We ran DFT-HSE06 on Co5NiB2 in C2, No. 5 (remark: doubtful: it includes the strain energy of another functional's geometry) and found that its energy relative to the composition-weighted average of Ni3B and Co3B in their I-42m forms is -7.130 meV/atom.